Simulation summary

Compound & Space group & Functional & Magnetic moment per atom [Bohr magnetons per atom] \\
\hline
Ba2SnSi2O8 & No. 100 & r2SCAN & 0.00 \\
RbScW2O8 & P-3m1 & r2SCAN & 0.00 \\
WMo4Te4Se6 & No. 8 & r2SCAN & 0.00 \\
LiSr3TaO6 & No. 167 & HSE06 & 0.00 \\
ScTaTcCo & No. 216 & r2SCAN & 0.00 \\
TiGa2 & No. 65 & r2SCAN & 0.00 \\
CdIn2Te2 & No. 36 & r2SCAN+rVV10 & 0.00 \\
Li6MgO & No. 166 & r2SCAN+rVV10 & 0.00 \\